solid Ni(C12H15N2Si)2 (C12H15N2Si has SMILES C[Si](C)(C)[N-]c1cccc2cccnc12), molecular crystal, space group C2/c, 4 formula units per primitive cell | rev-vdW-DF2 | mean distance between bonded nickel and nitrogen atoms 1.951 Å | closest intermolecular C···H contact 2.72 Å | min. intermol. H-H dist. 2.17 Å | min. intermol. C-C dist. 3.38 Å | closest intermolecular Ni···C contact 4.32 Å
normal Zr-O bond at the orthorhombic Hf0.5Zr0.5O2(100)/amorphous SiO2 interface, 0.6 Å into the orthorhombic Hf0.5Zr0.5O2 from interface 1, total charge 0, reaction: Zr-O + H2O → Zr-OH + H-O | RPBE (remark: one path at one site in one model; a route with other bond changes is lower; not checked against measurements) | forward energy barrier 0.23 eV | reverse barrier 0.56 eV
bare Ge(100) p(2×2) surface with tilted dimers, C atom (in C2H5; bonded to 3 H and C) of reacted GaEt3 (split into C4H10Ga (on Ge) and C2H5 (on Ge)), adsorbed at a surface density of 0.78 × 10¹⁴ per cm² | r2SCAN on r2SCAN+rVV10 geometries (remark: other products may be lower) | Bader charge on C in the ground state 0.01 e | Bader atomic charge q(C) in the core-hole final state, hole charge counted -1.10 e | increase in the adsorbate's Bader electron population with the core hole (an overestimate of the charge transfer) 0.21
Mo2N deposited by thermal ALD (Mo(C6H6)2 pulse, then (CH3)3CNH2 pulse) on Mo/N-terminated β-Mo2N(001), doses: 10 Pa for 2 s then 100 Pa for 10 s, with 5 s purges | a mean-field microkinetic model on rev-vdW-DF2 (worse than guessing on published processes) (remark: this model missed its lab check; the model lacks some of a nitride's states, so a lack of growth may be false; the model has no sink for the precursor's carbon, so any that stays limits growth; no growth of Mo2N, with solid C favoured; that may be false, as this functional puts deposition too far uphill) | net Mo atom uptake per ALD cycle at 300 °C 0.00 atoms/nm² | net N atom uptake per ALD cycle at 300 °C 0.00 atoms/nm² | net Mo atom uptake per ALD cycle at 400 °C 0.00 atoms/nm² | net N atom uptake per ALD cycle at 400 °C 0.00 atoms/nm²
gas-phase ligand exchange PtH2(CH3)Cp + AlH3 → PtH3Cp + AlH2(CH3) | ωB97X-D3(BJ) | molar entropy of the transition structure for elementary step 1 of 2 on the singlet PES relative to the separated reactants (298 K, 1 bar) -151.7 J/(mol K) | zero-point vibrational energy (ZPVE) of the transition state relative to the separated reactants for singlet step 1 of 2 6.8 kJ mol⁻¹
amorphous Ga-Zn mixed oxide with a molar Ga-to-Zn ratio of 5:1, O atom (bonded to 3 Ga and 1 Zn; 2.51 Å from the defect) at an O vacancy (charge 0; the missing O was bonded to 3 Ga and 1 Zn; nearest metals Ga at 1.6 Å, Ga at 1.8 Å, Ga at 2.1 Å, Zn at 2.7 Å and Ga at 3.5 Å) | r²SCAN (remark: not checked against measurements; a learned potential made the glass; with the core hole its sign may differ) | O 1s XPS binding energy shift (initial-state approximation) referenced to the mean of all O sites in the defect-free film 0.44 eV | O 1s binding energy shift in the initial-state approximation, relative to the same atom without the defect -0.01 eV
sapphire (alumina), pair made of substitutional fluorine on the oxygen site and substitutional zirconium on the aluminum site, charge +1, spin 1/2, about C1 symmetry, nucleus: Al with 6 O at 1.84 to 2.00 Å, 3.56 Å from the atom with the most spin | HSE06 | ²⁷Al CQ -5.19 MHz | asymmetry parameter of the electric-field-gradient (EFG) tensor 0.36 | Voronoi atomic spin population ρ 0.004 electrons | s-projected spin magnetization within the atom's PAW sphere 0.002 electrons | p contribution to the site's PAW-sphere spin magnetisation 0.002 electrons | integrated d spin density inside the atomic PAW sphere 0.001 electrons
reaction Ru(CH2CHCHCH2)(PhEt)* → Ru(CH2CHCHCH2)* + PhEt* on Ru(0001) precovered with 5.0 O per nm², 1.59 nm² cell, PhEt: ethylbenzene | optB88-vdW//rev-vdW-DF2 (remark: the same calculation in rev-vdW-DF2 missed its lab check on clean surfaces' barriers; a pose with a barely broken bond is lower; an adsorbed state may be short-lived) | activation energy from the adsorbed reactant 0.14 eV
PtAl2 (Fm-3m), free-standing 1.14 nm diameter [110] nanowire, 25 atoms per repeat, as Al16Pt9, 300 K, current along the wire | RPBE on rescaled r2SCAN geometries (remark: not checked against measurements) | ballistic conductance for a Fermi level shift of -0.2 eV 7.36 G₀ | ballistic conductance for a Fermi level shift of -0.1 eV 8.72 G₀ | ballistic conductance for a Fermi level shift of +0.1 eV 6.58 G₀ | ballistic conductance for a Fermi level shift of +0.2 eV 6.70 G₀
Ag diffusion along the Σ11 (113)[1-10] symmetric tilt grain boundary in fcc Cu | RPBE (remark: the same calculation in r2SCAN missed its lab check) | Arrhenius activation energy for diffusion along [1-10], including any point-defect formation term 1.14 eV | Arrhenius activation energy for diffusion along [33-2], including any point-defect formation term 1.49 eV | activation energy in the easiest direction minus the bulk value -0.42 eV | activation energy in the easiest direction minus the bulk value, plus the segregation energy -0.62 eV
amorphous 1:4:1 indium-gallium-zinc oxide, Ga atom (bonded to 4 O at 1.82 to 1.90 Å) (the higher in coupling of 2 such), defect-free, melt-quenched sample 7 | LAK on r2SCAN geometries (remark: such values missed their lab check; a learned potential made the glass) | nuclear quadrupole coupling constant C_Q of ⁷¹Ga 12.2 MHz
amorphous 2:3:1 indium-gallium-zinc oxide, O atom (bonded to 2 In and 1 Ga; 3.09 Å from the defect) at interstitial H (charge +1; as a hydroxyl; nearest metals Ga at 2.5 Å, In at 2.6 Å, Ga at 2.7 Å, In at 2.9 Å and Ga at 2.9 Å) | r²SCAN (remark: not checked against measurements; a learned potential made the glass; without the cell's charged background, about 0.2 eV higher per unit of positive charge; with the core hole its sign may differ) | O 1s XPS binding energy shift (initial-state approximation) referenced to the mean of all O sites in the defect-free film -0.22 eV | O 1s binding energy shift in the initial-state approximation, relative to the same atom without the defect -0.01 eV
an In vacancy near the interface of Al2O3 on cation-terminated In0.5Ga0.5As(001), 3.3 Å into the In0.5Ga0.5As from interface 2, the lower cation-terminated (001) face of In0.5Ga0.5As against Al2O3, at a site bonded to 4 As | HSE06 (remark: one site in one model; the defect moves or rebonds away from this site; includes a wider rearrangement of the stack; not converged with the cell's size; this method missed its lab check) | defect transition level (+3/-1) above EV of In0.5Ga0.5As 0.20 eV | (+3/-1) charge transition level below the CBM of In0.5Ga0.5As 0.32 eV | Fermi level above the amorphous Al2O3 VBM at which charge states +3 and -1 have equal formation energy 2.11 eV | E_CBM(a-Al2O3) − ε(+3/-1) 3.32 eV
Nb(110) slab, initially bare, with H surface coverage of 19.6 atoms per square nanometre, reaction 1/2 H2(g) → H(surface), A = 0.92 nm² per surface cell | RPBE//r2SCAN+rVV10 (remark: r2SCAN+rVV10 missed its lab check) | mean reaction energy between zero coverage and this coverage -0.63 eV | avg. reaction energy, initial coverage 13.0 nm⁻², final coverage as stated -0.29 eV
Al(C2H5)2(CH3)(g) + Al(CH3)3(g) → 2 Al(C2H5)(CH3)2(g) | ωB97M-V//ωB97X-D3(BJ) (remark: not checked against measurements; no saddle was found, and the real rate may be far lower) | log₁₀ of an upper limit to the reaction efficiency per collision at 100 °C in the high-pressure limit -0.1 | log₁₀ of an upper limit to the reaction efficiency per collision at 200 °C in the high-pressure limit -0.1 | log₁₀ of an upper limit to the reaction efficiency per collision at 300 °C in the high-pressure limit -0.1 | log₁₀ of an upper limit to the reaction efficiency per collision at 400 °C in the high-pressure limit -0.1
RuCl2(CO)3 adsorbed on Al-terminated RuAl(100) precovered with 5.6 CH3 per nm², 1.07 nm² cell | r2SCAN+rVV10//rev-vdW-DF2 (remark: the same calculation in rev-vdW-DF2 missed its lab check on clean surfaces; the layer rearranges into a higher form than its reference, and a lower one may exist; an adsorbed state may be short-lived; it may split as it lands; it binds differently on the clean surface) | shift in adsorption energy vs. the clean surface (positive if weaker) 1.60 eV
GaP (F-43m) at a substitutional Te doping level of 3.9×10²⁰ cm⁻³ (P-site dopant fraction x = 1.56%), neutral dopants in a periodic supercell, undoped r2SCAN lattice parameters, without SOC | LAK on r2SCAN geometries (remark: not checked against measurements) | valence-band shift ΔEv relative to the undoped crystal, aligned at the host cores -0.015 eV | Bloch character retained by the valence band edge 99 % | tellurium character of the valence band edge 1.5 % | CBM shift upon doping, with host-core alignment -0.038 eV | unfolded spectral weight of the conduction band minimum 97 % | atom-projected weight of Te at the conduction band edge EC 1.7 %
chlorine incorporated in place of oxygen in a low-density amorphous InGaZnO4 network (mass density 4.75 g/cm³), O site with d(O–Zn) = 2.06 Å and d(O–In) = 2.07, 2.09 Å in the defect-free cell | HSE06 (remark: a learned potential made the glass; not checked against measurements; one site in one model; includes a lasting rearrangement of the glass) | Fermi level, counted upwards from the conduction band minimum, at which the ion takes two electrons and parts into a neutral O vacancy and a distant ion (charge +1) -0.65 eV
ordered Hf0.5Zr0.5O2 (Pc), pair made of substitutional magnesium on the hafnium site and substitutional strontium on the hafnium site, polar orthorhombic phase, Hf and Zr in alternate (001) planes, charge -1, spin 1/2, about C1 symmetry, nucleus: O with 1 Hf at 2.09 Å, 2 Zr at 2.10 to 2.20 Å and 1 Mg at 2.31 Å, 2.85 Å from the atom with the most spin | HSE06 (remark: this charge is never the stable one) | isotropic hyperfine interaction with the oxygen-17 nucleus -5.60 MHz | anisotropic part b of the ¹⁷O hyperfine interaction (A∥ = a_iso + 2b) -2.63 MHz | ¹⁷O quadrupole coupling constant -1.04 MHz | asymmetry parameter of the electric-field-gradient (EFG) tensor 0.06 | Voronoi atomic spin population ρ 0.014 electrons | s-projected spin magnetization within the atom's PAW sphere 0.001 electrons
amorphous 4:1:1 indium-gallium-zinc oxide, O atom (neighbours In at 2.06 Å (which has 5 O), Zn at 2.13 Å (5 O), In at 2.15 Å (6 O), In at 2.29 Å (7 O)), defect-free, melt-quenched sample 7 | r2SCAN ΔSCF (remark: not checked against measurements; a learned potential made the glass) | ΔEB(O 1s) with respect to the pristine-film O average -0.28 eV
monoclinic zirconia (P21/c), substitutional iridium on the zirconium site, charge +3, spin 2, about C1 symmetry, nucleus: Ir with 6 O at 1.86 to 2.00 Å, part of the defect and with the most spin | PBEsol on HSE06 geometries (remark: transition-metal guests' couplings missed their lab check; not a gapped ground state in this method; much of the isotropic part may be the PAW potential's error; the PAW potential made test molecules' isotropic parts too large; the orbital term is left out, and may be large; the isotropic part lacks core polarization) | Fermi contact hyperfine coupling of ¹⁹³Ir -34.5 MHz
In_2/ZnO(10-10) (wurtzite, bare surface), no chemical reaction with the support | GGA-PBEsol (remark: the same calculation in r2SCAN+rVV10 missed its lab check; the heaped form may be barely stable, or a saddle) | energy of the non-flat (heaped or upright) geometry referenced to the flat-lying geometry 1.07 eV
reaction Ni(iPr-amd)2* → Ni(iPr-amd)* + iPr-amd* on Al/Ni-terminated NiAl(110) precovered with 7.3 CH3 per nm², 1.64 nm² cell, iPr-amd: N,N'-diisopropylacetamidinate | r2SCAN+rVV10//rev-vdW-DF2 (remark: the same calculation in rev-vdW-DF2 missed its lab check on clean surfaces' barriers; the barrier may be too high, as the path starts above the reactants' lowest state; only an estimate, as no saddle converged) | activation energy from the adsorbed reactant 2.50 eV | saddle-point energy with respect to the gaseous reactant 1.27 eV
short-circuited capacitor of orthorhombic Pca2_1 Hf0.5Zr0.5O2(001) with HfN(001) electrodes, single-domain ordered-alloy slab with 8 cation planes, rock-salt-structured HfN strained to match it, abrupt contacts, P = 0 for cubic fluorite | r2SCAN+rVV10 (remark: this method missed its lab check; includes any change in the interface's bonding) | ferroelectric modulation of the electron barrier height (polarisation away from minus towards the electrode) 0.99 eV | effective interfacial screening length 0.103 Å
near-interface In_As in the HfO2/In-terminated InAs(001) system, 1.1 Å into the InAs from interface 2, the lower cation-terminated (001) face of InAs against HfO2, at a site bonded to 4 In | HSE06 (remark: one site in one model) | total spin magnetization in charge state +2 0.00 μB | nearest-neighbour distance of the In atom (In–O), q = +2 2.113 Å | q_IAO(In), charge state +2 0.50 e
amorphous GeSe, reaction Ge-Se + CH3OH → Ge-OCH3 + H-Se of one molecule with one Ge-Se bond, at one 2.4 Å bond picked as typical, with the attacked Ge bonded to 2 Se and 2 Ge, and the leaving Se to 2 Ge at an angle of 96° to the bond | r2SCAN+rVV10 (remark: not checked against measurements; a learned potential made the glass) | energy of the pre-reaction complex relative to the gas-phase molecule and the bare glass -0.72 eV
HfF4 + CH3SH → Hf(CH3S)F3 + HF (gas-phase protonolysis) | PBE0-D3(BJ)//ωB97X-D3(BJ) (remark: the same calculation in ωB97M-V missed its lab check on transition metals' reaction enthalpies) | ΔH_rxn at 298 K 88.5 kJ mol⁻¹
RuO4 adsorbed at aminated monoclinic HfO2(001) (bridging NH2: 3.8 nm⁻², bridging OH: 3.8 nm⁻²), 0.95 intact molecules per nm² | RPBE-D3//r2SCAN+rVV10 (remark: not checked against measurements; the surface is metastable, as it has a lower form) | adsorption energy E_ads (negative = exothermic) -0.65 eV
antipolar orthorhombic (Pbca) Hf0.5Zr0.5O2 with Be on 3.12% of the cation sites and compensating vacancies on 1.56% of the O sites, clamped to the polar phase's (001) plane at -2% biaxial strain, in its own lowest orientation, one quasi-random Zr16Hf15BeO63 cell | GGA-PBEsol (remark: not checked against measurements) | pseudocubic lattice parameter, shortest axis 4.932 Å | intermediate pseudo-cubic cell parameter 5.132 Å | maximum pseudocubic lattice parameter 5.246 Å
P vacancy with added O near the interface of Al2O3 on In-terminated InP(001), 2.0 Å into InP from interface 1 (cation-terminated top (001) face of InP, in contact with Al2O3) | HSE06 (remark: one site in one model; a metastable level; includes a wider rearrangement of the stack; this method missed its lab check) | defect transition level (+1/0) above EV of InP 1.32 eV | defect transition level (0/-1) above EV of InP 0.79 eV
ZrH2Cl2 + AlH3 → ZrH3Cl + AlH2Cl (gas-phase ligand exchange) | ωB97X-D3(BJ) | interatomic distance R(Zr-H) of the newly created bond in the first product 1.84 Å | Mayer bond order of the new Zr-H bond in the first product 0.96 | net atomic charge of Zr in the first product by Hirshfeld partitioning 0.70 e | length of the new aluminum–chlorine bond in the second reaction product 2.10 Å | Mayer's bond order for the new aluminum-chlorine bond in the second-listed product 1.18 | net charge on Al in the second product from Hirshfeld population analysis 0.52 e
a-SiO2/a-InGaZnO4 stack (model 2), O atom (bonded to 2 Si at 1.61 to 1.65 Å with an angle of 142°; 2.7 Å from the defect's centre; 1.0 Å into the amorphous SiO2 from the interface) at an O vacancy with added N (charge 0; spin moment 1 μB; 1.8 Å into the amorphous SiO2 from the interface) in a stack | PBEsol ΔSCF on HSE06 geometries (remark: atoms' shifts narrowly missed their lab check; one small model of the interface; the mean of any spin-split line; includes this model's interface dipole) | O 1s BE shift (reference: mean peak position inside the amorphous InGaZnO4, defect absent) 1.21 eV